formula	case	method	remark	result
clean Mo(110)	MoO2Cl2 adsorbed on a full inhibitor layer of hexafluoroacetylacetone (enol) (bound by Hhfac → C5HO2F6* + ½ H2; 2.6 per nm²), less one molecule per cell,, A = 1.54 nm², P = 10 Pa	transition-state theory on r2SCAN+rVV10	not checked against measurements; with estimated vibrations	log10 of the equilibrium site occupancy (fraction of sites) by the intact molecule at 400 °C, neglecting reactions 0.0
clean Ru(0001)	bis(ethylcyclopentadienyl)ruthenium adsorbed on a full inhibitor layer of HCOOH (bound by HCOOH → CHO2* + ½ H2; 7.6 per nm²), A = 1.57 nm², P = 10 Pa	transition-state theory on r2SCAN+rVV10	not checked against measurements; with estimated vibrations	log10 of the equilibrium site occupancy (fraction of sites) by the intact molecule at 250 °C, neglecting reactions -6.4
amorphous WO3 with 4.1 OH per nm² (a model of tungsten's native oxide)	tetrakis(dimethylamido)hafnium adsorbed on a full inhibitor layer of bis(dimethylamino)dimethylsilane (bound by SiMe2(NMe2)2 + 2 H* → SiC4H13N* + C2H7N; 2.0 per nm²), 1.46 nm² cell, gas at 10 Pa	transition-state theory on HSE06-D3(BJ)//r2SCAN+rVV10	not checked against measurements; one patch of a glass that a learned potential made; other bonds change too; with estimated vibrations	log10 of the equilibrium site occupancy (fraction of sites) by the intact molecule at 250 °C, neglecting reactions -8.1
methylated amorphous SiO2 (a model of SiOCH), with 2.8 Si-CH3 and 1.4 OH per nm²	tricarbonyl(trimethylenemethane)ruthenium adsorbed on a full inhibitor layer of butyltrihydroxysilane (bound by Si(nBu)(OH)3 → SiC4H11O3* + H*; 2.8 per nm²), 1.45 nm² cell, gas at 10 Pa	transition-state theory on optB88-vdW//r2SCAN+rVV10	not checked against measurements; one patch of a glass that a learned potential made; the slab may have a lower form; with estimated vibrations	log10 of the equilibrium site occupancy (fraction of sites) by the intact molecule at 250 °C, neglecting reactions -6.6
clean Cu(111)	(diisopropylamino)silane adsorbed on a full inhibitor layer of aniline (bound by aniline → C6H6N* + ½ H2; 5.4 per nm²), less one molecule per cell,, A = 1.48 nm², P = 10 Pa	transition-state theory on rev-vdW-DF2//r2SCAN+rVV10	not checked against measurements; with estimated vibrations	log10 of the equilibrium site occupancy (fraction of sites) by the intact molecule at 250 °C, neglecting reactions -10.9
bare TiN(100)	bis(ethylcyclopentadienyl)ruthenium adsorbed on a full inhibitor layer of butanal (bound by butanal → C4H7O* + ½ H2; 5.6 per nm²), less one molecule per cell,, 1.78 nm² cell, gas at 10 Pa	transition-state theory on rev-vdW-DF2//r2SCAN+rVV10	not checked against measurements; with estimated vibrations	log10 of the equilibrium site occupancy (fraction of sites) by the intact molecule at 250 °C, neglecting reactions -10.3
amorphous Si<sub>3</sub>N<sub>4</sub> with 4.3×10¹⁴ cm⁻² NH<sub>2</sub> and 4.3×10¹⁴ cm⁻² NH	RuO4 adsorbed on a full inhibitor layer of HCOOH (bound by HCOOH + NH2* → CHO2* + NH3; 4.3 per nm²), less one molecule per cell,, A = 1.16 nm², P = 10 Pa	transition-state theory on HSE06-D3(BJ)//r2SCAN+rVV10	not checked against measurements; one patch of a glass that a learned potential made; the slab has a lower form; with estimated vibrations	log10 of the equilibrium site occupancy (fraction of sites) by the intact molecule at 250 °C, neglecting reactions -6.4
clean W(110)	trichloro(cyclopentadienyl)hafnium adsorbed on a full inhibitor layer of butanethiol (bound by BuSH → C4H9* + S* + ½ H2; 2.7 per nm²), less one molecule per cell,, A = 1.48 nm², P = 10 Pa	transition-state theory on optB88-vdW//r2SCAN+rVV10	not checked against measurements; with estimated vibrations	log10 of the equilibrium site occupancy (fraction of sites) by the intact molecule at 250 °C, neglecting reactions -0.1
amorphous Al<sub>2</sub>O<sub>3</sub> with 7.2 OH/nm²	tricarbonyl(trimethylenemethane)ruthenium adsorbed on a full inhibitor layer of bis(dimethylamino)dimethylsilane (bound by SiMe2(NMe2)2 + H* → SiC4H12N* + C2H7N; 1.8 per nm²), A = 1.11 nm², P = 10 Pa	transition-state theory on rev-vdW-DF2//r2SCAN+rVV10	not checked against measurements; one patch of a glass that a learned potential made; the slab has a lower form; with estimated vibrations	log10 of the equilibrium site occupancy (fraction of sites) by the intact molecule at 250 °C, neglecting reactions -9.7
a-MoO<sub>3</sub> surface (4.1 OH nm⁻²) representing the native oxide of molybdenum	MoCl5 adsorbed on a full inhibitor layer of butanethiol (bound by BuSH + OH* → C4H9S* + H2O; 4.1 per nm²), A = 1.46 nm², P = 10 Pa	transition-state theory on optB88-vdW//r2SCAN+rVV10	not checked against measurements; one patch of a glass that a learned potential made; with estimated vibrations	log10 of the equilibrium site occupancy (fraction of sites) by the intact molecule at 400 °C, neglecting reactions -6.3
amorphous TiO<sub>2</sub> with 4.1 OH/nm²	MoCl5 adsorbed on a full inhibitor layer of aniline (bound by aniline + OH* → C6H6N* + H2O; 2.7 per nm²), less one molecule per cell,, A = 1.46 nm², P = 10 Pa	transition-state theory on HSE06-D3(BJ)//r2SCAN+rVV10	not checked against measurements; one patch of a glass that a learned potential made; with estimated vibrations	log10 of the equilibrium site occupancy (fraction of sites) by the intact molecule at 400 °C, neglecting reactions -0.3
Cu<sub>2</sub>O(100) with a bridging OH density of 5.6 nm⁻², as a model of the native oxide on Cu	dicarbonyl(cyclopentadienyl)(ethyl)ruthenium adsorbed, A = 1.43 nm², P = 10 Pa	transition-state theory on r2SCAN+rVV10	not checked against measurements	log10 of the equilibrium site occupancy (fraction of sites) by the intact molecule at 250 °C, neglecting reactions -6.6
bare (010) surface plane of NiSi (Pnma indexing, shortest cell edge along b)	HfCl4 adsorbed on a full inhibitor layer of butanethiol (bound by BuSH → C4H9S* + H*; 4.4 per nm²), less one molecule per cell,, A = 1.13 nm², P = 10 Pa	transition-state theory on rev-vdW-DF2//r2SCAN+rVV10	not checked against measurements; the reference layer relaxed to a lower form; the slab has a lower form; with estimated vibrations	log10 of the equilibrium site occupancy (fraction of sites) by the intact molecule at 250 °C, neglecting reactions -3.5
amorphous InGaZnO4 with 6.9 OH per nm²	tetrakis(dimethylamido)hafnium adsorbed on a full inhibitor layer of aniline (bound by aniline + OH* → C6H6N* + H2O; 4.3 per nm²), 1.16 nm² cell, gas at 10 Pa	transition-state theory on HSE06-D3(BJ)//r2SCAN+rVV10	not checked against measurements; one patch of a glass that a learned potential made; the slab has a lower form; with estimated vibrations	log10 of the equilibrium site occupancy (fraction of sites) by the intact molecule at 250 °C, neglecting reactions -7.8
amorphous HfO2 with 6.7 OH per nm²	H2 adsorbed on a full inhibitor layer of butanethiol (bound by BuSH + OH* → C4H9S* + H2O; 3.3 per nm²), 1.19 nm² cell, gas at 10 Pa	transition-state theory on rev-vdW-DF2//r2SCAN+rVV10	r2SCAN+rVV10 missed its lab check on layers' densities and losses; one patch of a glass that a learned potential made	log10 of the equilibrium site occupancy (fraction of sites) by the intact molecule at 250 °C, neglecting reactions -8.1
bare TiSi<sub>2</sub> (C54) (001)	acetylacetone (enol) adsorbed, A = 1.57 nm², P = 10 Pa	transition-state theory on rev-vdW-DF2//r2SCAN+rVV10	not checked against measurements; the slab has a lower form	log10 of the equilibrium site occupancy (fraction of sites) by the intact molecule at 250 °C, neglecting reactions 0.0
wurtzite CoO(0001) with 5.7 bridging OH per nm² (a model of cobalt's native oxide)	Mo(CO)6 adsorbed, 1.40 nm² cell, gas at 10 Pa	transition-state theory on r2SCAN+rVV10	not checked against measurements	log10 of the equilibrium site occupancy (fraction of sites) by the intact molecule at 250 °C, neglecting reactions -7.5
H-terminated Si(100)-(2×1), one H per surface dimer atom	HfCl4 adsorbed on a full inhibitor layer of butylphosphonic acid (bound by BuPO3H2 + H* → PC4H10O3* + H2; 5.1 per nm²), less one molecule per cell,, A = 1.18 nm², P = 10 Pa	transition-state theory on ωB97M-V//r2SCAN+rVV10	not checked against measurements; with estimated vibrations	log10 of the equilibrium site occupancy (fraction of sites) by the intact molecule at 250 °C, neglecting reactions -0.6
clean Pt(111)	tricarbonyl(trimethylenemethane)ruthenium adsorbed on a full inhibitor layer of aniline (bound by aniline → aniline*; 1.8 per nm²), A = 1.67 nm², P = 10 Pa	transition-state theory on r2SCAN+rVV10	not checked against measurements; it binds more strongly between the inhibitors; rates may be too high at low temperature; with estimated vibrations	log10 of the equilibrium site occupancy (fraction of sites) by the intact molecule at 250 °C, neglecting reactions -7.2